DFT results

Formula	Space group	Case	Theory	Remark	Result
TiCrP	P-62m	(10-10) surface, 11.0 Å film	GGA-PBEsol	doubtful	E_surf 2.86 J m-2
Sn4SSe7	P3m1	Cl substituting for Se (site 5 of 7), 1 in 21	r2SCAN+rVV10	doubtful	total magnetic moment per cell 0.148 μ_B; maximum local spin moment 0.011 μ_B
AuGaAl	R-3m	neutral Al vacancy, 24-atom cell, from the pure elements	PET-OMAD-S (machine-learned potential)	-	defect formation enthalpy ΔHf 1.43 eV
(101̄0)-oriented AgLiCl₂ surface	R3̄m, #166	5.4-Å-thick slab	GGA-PBEsol	-	valence band maximum below the vacuum level 6.02 eV
Mo3Fe2CoB3	Amm2	-	TPSS	-	magnetic moment per atom 0.32 μB/atom
(100)-oriented RuAsP surface	Pmn2₁, #31	5.8-Å-thick slab	MACE-MPA-0 (machine-learned potential)	-	E_surf 1.36 J m-2
Na₃Cl₂I	P3̄m1, #164	biaxially strained by +2.4% in the ordered crystal's own (0001) plane	GGA-PBE	-	length of lattice vector a 4.328 angstrom; unit cell dimension c 10.14 angstrom
(010)-oriented NbSn₂ surface	Fddd, #70	5.0-Å-thick slab	r2SCAN+rVV10	-	mean density of states in a window of roughly ±0.2 eV centred on EF 0.694 states/eV per atom